DFT results

α-cristobalite SiO2(101) with 4.9 Si-H per nm², reaction Si-H* + Ru(tmm)(CO)3 → Si-Ru(CO)3(tmm·H)* (Ru(tmm)(CO)3 = tricarbonyl(trimethylenemethane)ruthenium), 1.63 nm² cell / r2SCAN+rVV10 (remark: this method missed its lab check on barriers) / surface reaction barrier starting from the adsorbed state: 2.61 eV / ETS relative to the separated reactants: 2.18 eV
H-covered Ge(110) with one adatom bound to each topmost Ge, etch step (*Ge)(*GeH)2GeH + H2(g) → (*Ge)(*GeH)GeH2 + *GeH2 (H2 breaking the Ge-Ge chain bond), supercell cross-section 1.36 nm² / RPBE//r2SCAN+rVV10 (remark: r2SCAN+rVV10 missed its lab check on barriers) / E_act (adsorbed reactants → TS): 2.93 eV / TS energy relative to isolated reactants: 2.95 eV / reverse barrier: 1.68 eV
NH2/NH-terminated amorphous Si3N4 (4.3 NH2/nm², 4.3 NH/nm²), reaction APTES → SiC9H23NO3* (in which the surface's N-Si bond parts; APTES = (3-aminopropyl)triethoxysilane), simulation cell cross-section 1.16 nm² / HSE06-D3(BJ)//r2SCAN+rVV10 (remark: r2SCAN+rVV10 missed its lab check on barriers; crowded by its periodic images; its edge-sharing tetrahedra may be unusually reactive; one patch of a glass that a learned potential made; the slab has a lower form) / surface reaction barrier starting from the adsorbed state: 1.54 eV
H-covered Si(001)-2×1 with unrebonded SB steps, reaction SiHSiH3(g) + H* → SiH2(SiH3)* (insertion in a surface bond) at a surface Si atom at a step's edge, 4.73 nm² cell / r2SCAN+rVV10 (remark: not checked against measurements; no saddle was found) / barrier height with respect to the start of the path: 0.00 eV